Calculated properties

With DFT-r2SCAN, we obtain for Sr6AgZn5 [Cmmm, orthorhombic] a ρλ along the worst axis of 19.8 ×10⁻¹⁶ Ω m².